r2SCAN run on Al₂In₃N₂P₃ (R3m), +2.4% uniaxial strain along [1-100] finished: average volume per atom = 19.5 Å³/atom
PBEsol run on AlInCuLiSe₄ (I4̄) finished: average volume per atom = 23.3 Å³/atom
r2SCAN run on ZnMoNbTi (P4mm), -3% uniaxial strain along [001] finished: average volume per atom = 15.8 Å³/atom
HSE06 run on Cd2Ge2P3As (C2) finished: average volume per atom = 23.2 Å³/atom